OH adsorbed on bare Si(100), with buckled dimers (p(2×2)), coverage 0.85 per nm², intact
functional: HSE06-D3//r2SCAN+rVV10
remark: the same calculation in r2SCAN+rVV10 missed its lab check
adsorption energy E_ads (negative = exothermic): -4.40 eV